First-principles data

[PBEsol] Pb2LaTaO6 (R-3) (remark: without LO-TO splitting): highest Γ-point phonon frequency = 752 cm-1
[PBEsol] PtRh (R-3m): V/N = 14.3 Å^3/atom
[M06] α-AgGaO2: calculated direct band gap = 4.157 eV [experiment: AgGaO2 (β, cristobalite structure, Pna21): band gap 2.18 eV]
[LAK] ordered Hf0.5Zr0.5O (P321): V/N = 13.0 Å^3/atom
[PBEsol] Cu2PbSe2Te (Imm2): Debye temperature ΘD from the average sound velocity = 162.6 K
[r2SCAN] CdNiSnSe4 (I-4) (remark: not the ground state; doubtful: the run may have ended in a false, metastable or unconverged electronic or spin state; without LO-TO splitting): highest Γ-point phonon frequency = 236 cm-1
[PBEsol] LiZrCu4 (F-43m), +4.5% shear, axes [110] and [001]: lowest zone-center optical phonon frequency (negative if imaginary) = 110.6 cm-1
[PET-OMAD-S (machine-learned potential)] AgZr6Sn (P-6m2) (remark: without LO-TO splitting): highest Γ-point phonon frequency = 201 cm-1
[HSE06+BSE] YZrTaO6 (P42nm), lattice parameters set to ScZrTaO6 values: Eb^exc of the direct-exciton ground state = 0.535 eV, refractive index at λ = 589 nm from the Bethe–Salpeter equation = 2.220
[HSE06] TaRu5Si4 (P4/mmm), -1.5% equibiaxial strain in (110) (remark: doubtful): E(ε) − E(0) = 6.525 meV per atom
[MVS] Ag2CdSiS4 (I-42m): hole conductivity effective mass (directional harmonic mean) = 1.079 m_0
[PBEsol] TaRh2Zn (P4/mmm): average DOS within approximately ±0.2 eV of the Fermi level = 0.743 states/eV per atom, Fermi-surface average of vF = 4.643 10⁵ m/s, arithmetic mean of the Voigt and Reuss shear moduli = 63.60 GPa, Hill-averaged Young's modulus = 173.8 GPa, stiffness matrix element C11 = 273.6 GPa, stiffness matrix element C12 = 174.0 GPa
[SevenNet-l3i5 (machine-learned potential)] CsRbHfCl4Br2 (I-4m2): V/N = 35.0 Å^3/atom
[r2SCAN] GeNb2GaSb2 (P-4m2): average DOS within approximately ±0.4 eV of the Fermi level = 0.354 states/eV per atom, ω_max(Γ) of the simulation cell = 248.9 cm-1
[PBEsol] Pt3Pd3Ge2Si (Amm2): E_f = -0.58 eV per atom
[LDA] Tl2At3 (I41/amd): V/N = 38.7 Å^3/atom
[AM05] LaZr2Zn (P4/mmm): average DOS within approximately ±0.2 eV of the Fermi level = 0.663 states/eV per atom, Fermi-surface average of vF = 3.282 10⁵ m/s
[r2SCAN] Ag2ZnPbTe4 (I-42m), at 3 GPa: lowest zone-center optical phonon frequency (negative if imaginary) = 21.97 cm-1
[PET-OMAD-S (machine-learned potential)] BaAl2Se2Te2 (Cccm), uniaxially strained by -1% along [100]: E(ε) − E(0) = 0.563 meV per atom, uniaxial stress (tension positive) = -0.571 GPa
[PET-OMAD-S (machine-learned potential)] In7N3As3Sb (Imm2), uniaxially strained by -1.6% along [001] (remark: without LO-TO splitting): highest Γ-point phonon frequency = 486 cm-1
[HSE06] Sr2Pt3Ge (R-3m): calculated energy gap = 0.00 eV
[PBEsol] 6H-SiC, -0.5% equibiaxial strain in (10-10): static k value = 10.6 [experiment: unstrained SiC (6H, P63mc): static permittivity 10.2 (low frequency)]
[LDA] ordered In0.25Al0.75P0.5Sb0.5 (Amm2): V/N = 25.1 Å^3/atom
[r2SCAN] Co2In3 (P-3m1): lowest zone-center optical phonon frequency (negative if imaginary) = 93.54 cm-1